Simulation summary

ωB97X-D3(BJ) gives the pre-reaction complex of the gas-phase ligand exchange PtCl2(CO)2 + Ga(CH3)3 → Pt(CH3)Cl(CO)2 + Ga(CH3)2Cl (singlet spin state) a Ga–Cl distance (bond formed in the reaction) of 2.66 Å and a Mayer bond order (MBO) of the Ga–Cl bond created during the reaction of 0.23.